r²SCAN run on triclinic Cs4ZnGe2O7 [P-1, no. 2] finished: splitting of the top two valence bands = 0.51 eV
r²SCAN run on rhombohedral BiO2 [R3m, no. 160] finished: 6s-projected local density of states at the Fermi level per eV per bismuth atom = 0.093, 6p-projected local density of states at the Fermi level per eV per bismuth atom = 0.009, 2p-projected local density of states at the Fermi level per eV per oxygen atom = 0.16
r²SCAN run on tetragonal NbZnAl2 [P4/mmm, no. 123] finished: unscreened Drude plasma energy = 5.77 eV, unscreened plasma energy (minimum over polarisation directions) = 5.59 eV, lowest plasmon excitation energy = 17.10 eV, LSPR quality factor −ε′/ε″ (λ = 633 nm) = 0.13, solar-weighted absorptance of an optically thick sample = 44 %, visible transmittance T_vis at a film thickness of 10 nm = 37 %
r²SCAN run on BaCuP [P213] finished: electron effective mass m* = 0.61 m_e
r²SCAN run on orthorhombic HfGeSi [Cmcm, no. 63] finished: ħω_p = 4.07 eV, √⟨v_F²⟩ = 7.05 ×10⁵ m/s, bulk resistivity × electron mean free path = 22.0 ×10⁻¹⁶ Ω m², minimum plasma energy ħω_p = 2.53 eV, Drude plasma energy (maximum over directions) = 4.76 eV, product of resistivity and electron mean free path along the most favourable axis = 16.7 ×10⁻¹⁶ Ω m²
r²SCAN+U run on Na2TlUCl6 [R3] finished: electron mass m* in the basal (ab) plane = 3.9 m_e, c-axis electron effective mass = 2.7 m_e
r²SCAN run on hexagonal Ti2PdCuGa2 [P-6m2, no. 187] finished: interband ε2 at 3 eV = 11, interband ε2 at 5 eV = 13
r²SCAN run on orthorhombic BaAgGe2 [Cmcm, no. 63] finished: number of electrons in occupied 4p states per Ge atom = 3.2, occupied Ge 4p band center relative to the Fermi level = -2.36 eV
r²SCAN run on monoclinic Ca5Zn2 [C2/c, no. 15] finished: bulk modulus = 24 GPa
r²SCAN run on orthorhombic Sr4N2Se [Cmcm, no. 63] finished: splitting of the top two valence bands = 0.00 eV
r²SCAN run on Rb2Be2Si6O15 [Cmc21] finished: cell volume per atom = 13.5 A^3/atom
r²SCAN+rVV10 run on monoclinic C16H13NO5S2Se [P21, no. 4] finished: average net Bader charge per C atom = 0.07 e, average net Bader charge per H atom = 0.13 e, average net Bader charge per O atom = -1.35 e, average net Bader charge per N atom = -1.32 e, average net Bader charge per Se atom = 0.73 e, average net Bader charge per S atom = 2.26 e
r²SCAN run on Ti4Rh5Al [P4/mmm] finished: net magnetic moment μ = 0.00 μ_B/atom
r²SCAN run on orthorhombic Ba2CuTaS5 [Cmc21, no. 36] finished: number of electrons in occupied 5p states per Ba atom = 6.0, occupied Ba 5p band center relative to the Fermi level = -12.53 eV, number of electrons in occupied 3d states per Cu atom = 9.6, occupied Cu 3d band center relative to the Fermi level = -2.28 eV, number of electrons in occupied 5d states per Ta atom = 3.5, number of electrons in occupied 3p states per S atom = 5.0
r²SCAN run on Ni2PtAl3 [P4/mmm] finished: mean Bader basin volume V_Bader of Ni = 17.8 Å³, mean Bader basin volume V_Bader of Pt = 23.1 Å³, mean Bader basin volume V_Bader of Al = 5.7 Å³
r²SCAN+U run on NiB2O4 [C2/c] finished: average net Bader charge per Ni atom = 1.39 e, average net Bader charge per B atom = 2.43 e, average net Bader charge per O atom = -1.56 e